Calculated properties

## BeHgCdO3 (space group Imm2)
DFT-r2SCAN results
ρ: 8.146 g cm⁻³
mean nearest-neighbor separation: 1.959 Å
a-axis length: 3.096 Å
b lattice parameter: 3.101 Å
cell parameter along the c axis: 15.71 Å
mean O-site bond distance (CN = 4): 2.051 Å

## Co3Al2B2 (space group Cmmm)
DFT-r2SCAN results
a-axis length: 2.900 Å
b lattice parameter: 16.73 Å
cell parameter along the c axis: 2.764 Å
ρ: 6.252 g cm⁻³
mean nearest-neighbor separation: 2.103 Å

## Si5C (space group I-4m2), at 10 GPa
PBEsol+D3(BJ) results
DOS within ~0.2 eV of EF: 0.072 states/eV per atom

## LaAu2Zn2B (space group P4/mmm), on the lattice of LaRh2Zn2B
HSE12s results
calculated VBM–CBM gap: 0.00 eV

## NbPd₂Al (space group P4/mmm), under 6 GPa pressure
DFT-PBEsol results
remark: without LO-TO splitting
ω_max(Γ): 334 1/cm

## Li2ScAlO4 (space group I-42m)
DFT-PBEsol results
formation energy: -2.83 eV per atom

## Pb₂CaSbBr₂Cl (space group P4/mmm)
OFR2 results
mean atomic volume: 33.0 Å³ per atom

## Rh₃PtAl₄ (space group Pmmm)
PET-OMat-S (machine-learned potential) results
K0: 187 GPa